Crystal  Space group  System  Theory  Remark  Isotropic ¹⁹³Ir hyperfine coupling a [MHz]
α-Al2O3  R-3c  substitutional Ir impurity at the Al site (Ir_{Al}), charge -2, spin 1, about C3 symmetry, nucleus: Ir with 6 O at 2.13 to 2.32 Å, part of the defect and with the most spin  DD-PBE0 on HSE06 geometries  transition-metal guests' couplings missed their lab check; this charge is never the stable one; much of the isotropic part may be the PAW potential's error; the PAW potential made test molecules' isotropic parts too large; the orbital term is left out, and may be large; the isotropic part lacks core polarization  -159